First-principles data

| Crystal | Symmetry | Case | Method | Result |
|---|---|---|---|---|
| MgZnCdHgSe$_4$ | #6 | - | LDA | mean atomic volume 26 Å3/atom |
| cesium monoxide(11$\bar{2}$0) slab | #166 | slab thickness = 10.7 Å | r2SCAN | valence band maximum below the vacuum level 2.0 eV |